r2SCAN with HSE06 band edges + a hydrogenic model with r2SCAN's band mass gives a Cd substitutional on Al in ordered Ga0.875Al0.125As (F-43m, no. 216) (an ordered alloy) (remark: spin-orbit coupling matters here, and is left out; this method missed its lab check) an E(−/0) - E_VBM of 0.04 eV and an E_CBM - E(−/0) of 1.45 eV.

r²SCAN predicts that an O atom (bonded to 4 Zn; to 3 Zn without the defect; 2.59 Å from the defect) at interstitial H (charge -1; as H on metal; nearest metals Zn at 1.7 Å, Zn at 1.9 Å, Zn at 2.0 Å, Zn at 3.1 Å and Zn at 3.4 Å) in amorphous phase of In-Ga-Zn-O with 1:3:6 cation stoichiometry (remark: not checked against measurements; a learned potential made the glass; usually not the lowest form at this charge; includes a lasting rearrangement of the glass; without the cell's charged background, about 0.2 eV higher per unit of positive charge; with the core hole its sign may differ) has an O 1s BE shift (initial state only) vs. mean O BE of the defect-free film of -0.58 eV and a change in the atom's initial-state O 1s binding energy on introducing the defect of 0.26 eV.